Calculated properties

[r2SCAN+rVV10] single Ru atom adsorbed on a suspended 2H-WS₂ monolayer (remark: not checked against measurements): charge-neutral formation energy, hcp Ru reference = 4.14 eV
[optB88-vdW//rev-vdW-DF2] the reaction Al(CH3)F2* → AlF2* + CH3* on W(110) (remark: the same calculation in rev-vdW-DF2 missed its lab check; no saddle, as the path falls straight to the products): barrier along the proposed path, relative to the adsorbed reactant = 0.07 eV, barrier along the proposed path, relative to the gas-phase reactant = -1.82 eV
[r2SCAN with half a core hole] InGaZnO₄ (amorphous, low density, 5.24 g/cm³), O atom (neighbours Zn at 1.97 Å (which has 4 O), In at 2.07 Å (6 O), In at 2.14 Å (5 O)), melt-quench model no. 3, without defects, 1 eV smearing, energy calibration from the experimental ZnO peak position (remark: not checked against measurements; a learned potential made the glass): O K-edge absorption cross section at the 1st of 3 peaks = 0.86 Mb, O K-edge absorption cross section at the 2nd of 3 peaks = 1.00 Mb, O K-edge XANES intensity at the top of peak 3 of 3 (as a cross section) = 0.57 Mb
[r2SCAN] zinc-blende GaP [F-43m], interstitial Ga, in its lowest form at each charge (remark: not checked against measurements): isotropic elastic dipole in charge state +2 with the Fermi level at the VBM (positive for lattice expansion) = 12.3 eV
[r2SCAN] HfO₂ (polar orthorhombic Pca2₁) doped with Nd on 6.25% of the cation sublattice and charge-balanced by vacancies on 1.56% of O sites, (111) film, 0% biaxial strain, one Hf₃₀Nd₂O₆₃ SQS (remark: not checked against measurements): mean static dielectric constant at fixed strain = 22.4, out-of-plane static dielectric constant at fixed strain = 22.3, ε∞ (mean) = 4.67, κ along the long axis a (static, fixed strain) = 19.8, ε22^S (static) = 23.9, εc at fixed strain (static, polar axis) = 23.5
[r2SCAN+rVV10] (111)-oriented silicon in which every top surface atom carries one H atom, etch step (*Si)SiHF2 + HCl(g) → *SiH + SiHClF2(g) (HCl breaking the last Si-Si back bond), 1.15 nm² surface cell: Si-Cl distance at the transition state (a bond that the reaction forms) = 2.55 Å, Si-H distance at the transition state (a bond that the reaction forms) = 1.82 Å, scissile Cl–H bond length in the transition structure = 1.70 angstrom, TS bond distance of the Si–Si bond cleaved in the reaction = 2.61 angstrom, TS imaginary frequency (lower bound) = 734 cm-1
[PBEsol] P42/nmc HfO₂ with 12.5 cation% Si layered plane by plane into adjacent cation planes normal to the polar phase's c-axis, Hf₂₈Si₄O₆₄ cell at its equilibrium lattice parameters (remark: the same calculation in r2SCAN+rVV10 missed its lab check; the tetragonal cell is distorted, and is tetragonal only on average): mean static dielectric constant at fixed strain = 29.2, lowest principal static dielectric constant at constant strain = 18.5, intermediate principal clamped static permittivity ε^S = 33.6, maximum principal value of the clamped static dielectric tensor (constant strain) = 35.5
[RPBE//rev-vdW-DF2] the reaction CH2CN* + O* → CHCN* + OH* on Mo(110): activation barrier from reactants adsorbed at infinite separation = 1.71 eV
[r2SCAN] an O vacancy in amorphous Ga2O3, 180-atom sample no. 4, Fermi level at the conduction band minimum, against ½O2 (remark: a learned potential made the glass; not checked against measurements): lowest defect formation energy over all sites, charge state 0 = 3.04 eV
[LDA] perovskite-phase SrZrO₃ with Ba occupying 4 of the Sr sites in 8 formula units, one SQS supercell at zero stress, Pmm2 symmetry, apc ≤ bpc ≤ cpc (remark: not checked against measurements; its symmetry isn't settled; includes local shifts around the defects): mean Zr polar displacement along the a axis = 0.000 angstrom, average polar displacement of Zr along b = 0.000 angstrom, average polar displacement of Zr along c = 0.000 angstrom, ionic polarisation using formal charges = 0.1 μC/cm²
[r2SCAN+rVV10] free-standing (101) slab of polar orthorhombic (Pca21) ZrO₂ with 8 cation layers, c-axis polarization, 1 H₂O added to each side of the slab, in-plane cell area 37 Å² (remark: not checked against measurements; it may have no barrier to the lower form; only metastable): average net cation charge from Bader analysis in cation layer 1, counted from the face with positive bound charge = 2.63 e, average net cation charge from Bader analysis in cation layer 2, counted from the face with positive bound charge = 2.67 e, average net cation charge from Bader analysis in cation layer 3, counted from the face with positive bound charge = 2.68 e, average net cation charge from Bader analysis in cation layer 4, counted from the face with positive bound charge = 2.68 e, average net cation charge from Bader analysis in cation layer 5, counted from the face with positive bound charge = 2.68 e, average net cation charge from Bader analysis in cation layer 6, counted from the face with positive bound charge = 2.68 e
[r2SCAN-D4//ωB97X-D3(BJ)] the reactant complex of the gas-phase ligand exchange CuI + SiH2Cl2 → CuCl + SiH2ClI, singlet (remark: not checked against measurements): H − H(separated reactants) at 298 K = -95.5 kJ mol⁻¹
[r2SCAN with half a core hole] non-crystalline In₂O₃, O atom (neighbours In at 2.09 Å (which has 5 O), In at 2.12 Å (5 O), In at 2.23 Å (7 O)), melt-quench model no. 1, without defects, 1 eV smearing, energy calibration from the experimental ZnO peak position (remark: not checked against measurements; a learned potential made the glass): O K-edge absorption cross section at the 1st of 3 peaks = 1.17 Mb, O K-edge absorption cross section at the 2nd of 3 peaks = 1.02 Mb, O K-edge XANES intensity at the top of peak 3 of 3 (as a cross section) = 0.53 Mb
[B3LYP-D4/C-PCM] the second transition state in the aqueous cleavage of the Si-O bond of Si(OH)3-OB(OH)2 (a cluster model of borosilicate glass) by H3PO4, 3 further explicit waters, etchant at 1 mol/L, associative path; at this point: Si-O breaks and H transfer: distance between the central Si and the leaving O = 1.911 angstrom, magnitude of the imaginary vibrational frequency = 529 cm-1
[ωB97M-V//ωB97X-D3(BJ)] gas-phase fragmentation [AlCl₂(OSiH₃)]⁺ → [AlCl₂]⁺ + SiH₃O (remark: not checked against measurements): E_diss at 0 K = 2.74 eV
[PBEsol] polar orthorhombic (Pca21) HfO2 with Ba on 3.12% of the cation sites and compensating vacancies on 1.56% of the O sites, (001) film at +1% biaxial strain, one quasi-random Hf31BaO63 cell, single domain, axis 1 the long one and 3 along the polarization as counted from fluorite (remark: not checked against measurements): elastic constant C11 = 318 GPa, elastic constant C22 = 353 GPa, elastic constant C33 = 349 GPa, elastic constant C23 = 111 GPa, elastic constant C13 = 93 GPa, elastic constant C12 = 111 GPa
[B3LYP-D4/C-PCM with no outer waters] [Al(OH)₃(H₂O)₂] in aqueous solution, trigonal bipyramidal, S = 0: Al–O(hydroxo) bond length = 1.768 angstrom, min. Al–water bond length = 2.031 angstrom, length of the longest aluminum–water bond = 2.042 angstrom
[transition-state theory on ωB97M-V//r2SCAN+rVV10] β-Si3N4(0001) with 6.0 NH2 and 6.0 NH per nm², reaction N-SiH2Cl* + H → N-SiHCl* + H2 (hydrogen abstraction by a radical; following N-H* + SiH2Cl2 → N-SiH2Cl* + HCl; the grafted Si is bonded to one NH of the surface), 1.50 nm² cell (remark: not checked against measurements): log10 r (r in s⁻¹ per free site), from the gas phase at 1 Torr and 100 °C = 3.7, log10 r (r in s⁻¹ per free site), from the gas phase at 1 Torr and 200 °C = 4.2, log10 r (r in s⁻¹ per free site), from the gas phase at 1 Torr and 300 °C = 4.4, log10 r (r in s⁻¹ per free site), from the gas phase at 1 Torr and 400 °C = 4.6
[r2SCAN] wurtzite AlN with Sc on 41.7% of the cation sites, with the dopants filling whole columns along c, stress-free, Al28Sc20N48 cell, uniform polarization reversal through the layered hexagonal structure (remark: not checked against measurements): energy barrier for polarization reversal = 83.8 meV per formula unit, energy of the polarization-reversed state with respect to the starting state, for a fixed dopant arrangement = -0.1 meV per formula unit
[r2SCAN] O_i in a-In-Ga-Zn-O (In:Ga:Zn = 1:3:6), at a site where it rests at charge 0 as a peroxide ion, with O bonded to Ga at 1.95 Å, Zn at 2.00 Å, Zn at 2.23 Å, and O bonded to In at 2.31 Å, In at 2.36 Å, Fermi level at the conduction band minimum, against ½O2 (remark: a learned potential made the glass; not checked against measurements, and a related check on crystals missed; one site in one model; includes a lasting rearrangement of the glass): formation energy in charge state -2 = -0.93 eV
[r2SCAN-D4/SMD//B3LYP-D4 with no outer waters] aqueous conversion of [Hf(C2H4NO2)(OH)5]²⁻ (pentagonal bipyramidal, singlet, ligand bound by 1 amine N and 1 carboxyl O) to [Hf(C2H4NO2)(OH)5]²⁻ (octahedral, singlet, ligand bound by 1 amine N), ligand, in any protonation state: glycinate (remark: not checked against measurements): ΔG° at 25 °C = 7.4 kJ mol⁻¹
[transition-state theory on PBEsol with r2SCAN+rVV10's prefactor] a single B adatom on Ru(0001) (remark: the same calculation in r2SCAN+rVV10 missed its lab check on barriers): hopping rate per path in the easiest direction at 25 °C = 18000 s⁻¹, hopping rate per path in the easiest direction at 100 °C = 1e+06 s⁻¹, hopping rate per path in the easiest direction at 250 °C = 1e+08 s⁻¹, hopping rate per path in the easiest direction at 400 °C = 1.3e+09 s⁻¹
[ωB97X-D3(BJ)] the gas-phase silylation MoO2Br2 + SiH2Cl2 → MoO2(SiHCl2)Br + HBr: reacting Mo-Br bond length in reactant 1 = 2.38 angstrom, Mayer bond order of the first reactant's reacting molybdenum–bromine bond = 1.03, q_Hirshfeld(Mo) in the first reactant = 0.83 e, bond distance d(H–Si) (reactant 2, reacting bond) = 1.47 angstrom, Mayer bond order of the reacting H-Si bond in the second reactant = 0.94
[RPBE + Boltzmann transport] CuAl2-type AgIn₂ (remark: the same calculation in r2SCAN missed its lab check): electrical resistivity due to phonon scattering at 673 K, current along a = 34.6 μΩ cm, ρc(673 K), phonon-limited = 41.4 μΩ cm, directionally averaged electron-phonon resistivity at 673 K = 36.6 μΩ cm